crystal, symmetry, system, functional, remark, result, observed
HoIn3, Pm-3m, -, DFT-PBEsol, -, net magnetization 0.90 Bohr magnetons per atom, -
RuCu₄Al₅, Cm, "neutral Cu on the Al site (Cu_Al) (next to 5 Cu and 1 Ru), 30-atom supercell", DFT-HSE06, -, DOS near E_F (about ±0.4 eV) 0.279 states/eV per atom, -
AgH₂SO₅, P1̄, "neutral Ag vacancy (V_Ag) (site 2 of 2), 36-atom supercell", DFT (LDA), -, net magnetic moment of the simulation cell (spin only) 0.997 Bohr magnetons; maximum local spin moment 0.367 Bohr magnetons, -
MgAg2TeSe4, Imma, "(110) surface, 8.3 Å film", BLYP, -, E_vac − E_F 4.40 eV, -
double perovskite Sr₂AlTaO₆, -, "Mn at the Ta position (Mn_Ta), sublattice concentration 1/4", PBEsol+SOC, "doubtful: the moment doesn't fit the electron count, so bands are partly filled on this k-mesh", net magnetic moment of the simulation cell (spin only) 2.664 Bohr magnetons; maximum local spin moment 2.369 Bohr magnetons; largest magnitude of the atomic orbital moment μ_L 0.087 Bohr magnetons, -
AuAg₂GeSe₄, I4̄, -, AM05, -, DOS near E_F (about ±0.4 eV) 0.506 states/eV per atom, -
HfZr5NbN7, R3m, "neutral Zr vacancy (site 2 of 5), 42-atom cell, from the pure elements", DFT-PBEsol, -, formation enthalpy 3.16 eV, -
A-type Y2O3, P-3m1, "(10-11) surface, 5.5 Å film", DFT-r2SCAN, -, electron affinity χ 1.33 eV, Y2O3 (Ia-3): electron affinity 1.84 eV
ScAlO₃, P2₁/m, -, MACE-MPA-0 (machine-learned potential), without LO-TO splitting, highest phonon wavenumber at q = 0 (without LO–TO splitting) 743 1/cm, -
Sr₂Au₄Ge₃Sb, C222, "Ca at the Sr position (Ca_Sr), sublattice concentration 1/6", DFT-PBEsol, -, ΔE_sub 0.31 eV, -
(010) RbNa₅As₂ surface, Immm, film 8.9 angstroms in thickness, TASK, -, electron affinity χ 0.87 eV, -
As3PTe6, Cm, -, vdW-DF3-opt1, -, energy relative to the composition-weighted average of As₂Te₃ and P₂Te₃ in their R3̄m forms 3.026 meV/atom, -
alpha-K₃NiO₂, -, "neutral K vacancy (V_K) (4-fold site), 24-atom supercell", vdW-DF-C09, doubtful, calculated width of the largest electronic gap close to E_F 0.992 eV, -
(112̄0) BaSrMgPd surface, R3m, film 4.6 angstroms in thickness, AM05, -, E_vac − E_F 1.44 eV, -
Cu₂Ge, P4/nmm, -, DFT-r2SCAN, -, a-axis length 3.697 Å; lattice parameter c 5.951 Å; theoretical density 8.153 g/cm^3; average nearest-neighbour interatomic distance 2.464 Å; smallest interatomic separation 2.419 Å, -
In₃PAs₂, Pm, -, DFT-PBEsol, -, compression modulus 58 GPa, -